Task: estimate the Boltzmann transport with scattering in proportion to the density of states (r2SCAN's bands fitted to HSE06's, with spin-orbit coupling) result for PbBiSbTe (space group #160) (temperature: 300, bands: hse06).
Answer: Seebeck coefficient S at 300 K and zero doping for a scattering rate proportional to the density of states 16 μV K⁻¹

Q: What does Boltzmann transport with scattering in proportion to the density of states (r2SCAN's bands fitted to HSE06's, with spin-orbit coupling) give for hafnium sulfide (Hf$_3$S$_4$) (space group #58)?
A: The Seebeck coefficient S at 300 K and zero doping for a scattering rate proportional to the density of states is 4 μV K⁻¹, the Seebeck coefficient α with DOS-proportional scattering at an n-type carrier density of 10²⁰ cm⁻³ and 300 K is 6 μV K⁻¹ and the Seebeck coefficient at 300 K and a hole concentration of 10²⁰ cm⁻³ (scattering rate proportional to the DOS) is 2 μV K⁻¹.

Task: estimate the Boltzmann transport with scattering in proportion to the density of states (r2SCAN's bands fitted to HSE06's, with spin-orbit coupling) result for PbSnPoTe (space group #160) (temperature: 300, bands: hse06).
Answer: Seebeck coefficient S at 300 K and zero doping for a scattering rate proportional to the density of states -41 μV K⁻¹

Q: What does Boltzmann transport with scattering in proportion to the density of states (r2SCAN's bands fitted to HSE06's, with spin-orbit coupling) give for Li2LaScMg2Sb4 (space group P-3m1) (temperature: 300, bands: hse06)?
A: The Seebeck coefficient S at 300 K and zero doping for a scattering rate proportional to the density of states is 102 μV K⁻¹.